Calculated properties

Formula; Symmetry; Case; Method; Remark; Result
YSc2Ga2N5; R3m; on the lattice of YSc2In2N5; PBE; -; CBM effective mass 0.49 m_e
KYHf2O6; P4/mmm; -; MACE-MPA-0 (machine-learned potential); -; "elastic stiffness coefficient c44 66.31 GPa; isotropic Poisson ratio (VRH) 0.284; vL (polycrystal) 6.297 km s⁻¹; speed of sound (shear waves, polycrystal) 3.459 km s⁻¹; Debye characteristic temperature from elastic data 479.7 K"
InGaAlN3; P3m1; -; PBE; doubtful; harmonic mean of the directional hole effective masses 0.364 m_e
cubic PbTiO3; Pm-3m; -; PBEsol; -; theoretical VBM–CBM gap 1.6 eV
BaAl2ZrO6; #155; -; MACE-MPA-0 (machine-learned potential); -; formation energy -3.0 eV per atom
SnSi7; #8; +3% axial strain in the [100] direction; r2SCAN; -; theoretical VBM–CBM gap 0.3 eV
TlIn2P3; P3m1; -; PBE+D3(BJ); -; lowest zone-center optical phonon frequency (negative if imaginary) 34.18 1/cm
SnCdSSe; Pmm2; -; revPBE; -; CBM effective mass 0.36 m_e
LiOH; R3m; -3% uniaxial strain along [0001]; HSE03; -; theoretical VBM–CBM gap 6.5 eV
TiW; Cmmm; -; PW91; doubtful: it includes the strain energy of another functional's geometry; formation energy 0.0 eV per atom
KLaTi2O6; P4/mmm; -; r2SCAN; -; formation energy -3.4 eV per atom
HfZrSiGeO8; #82; [110], [001] shear strain component = +3.38%; PBE0@PBE; -; theoretical VBM–CBM gap 6.9 eV